| crystal | case | functional | remark | result |
|---|---|---|---|---|
| isolated slab with 2 metal-atom layers built from bulk P21/c HfO2 in the (111) orientation | bare | HSE06 on r2SCAN+rVV10 geometries | this method missed its lab check; the k-mesh can miss a band edge | ionisation energy (from the bulk band edge, mean of both faces) 8.05 eV |
| unsupported (111) nanosheet comprising 5 cationic layers of orthorhombic Pca21-ZrO2 | polar axis c, with 6 H2O taken up on each face per 46 Å² cell | one-shot HSE06 on r2SCAN+rVV10 orbitals and geometries | this method missed its lab check; some molecules are loosely bound and turn easily; sensitive to the arrangement of H; the k-mesh can miss a band edge | ionisation energy (from the bulk band edge, polarization's positive face) 5.82 eV; ionisation energy (from the bulk band edge, polarization's negative face) 8.57 eV |
| unsupported (101) nanosheet comprising 8 cationic layers of orthorhombic Pca21-Hf0.5Zr0.5O2 | polar axis c, Hf and Zr in alternate planes, with 2 H2O taken up on each face per 37 Å² cell | one-shot HSE06 on r2SCAN+rVV10 orbitals and geometries | this method missed its lab check; it may have no barrier to the lower form; sensitive to the arrangement of H; only metastable; the k-mesh can miss a band edge | ionisation energy (from the bulk band edge, polarization's positive face) 5.65 eV; ionisation energy (from the bulk band edge, polarization's negative face) 8.64 eV |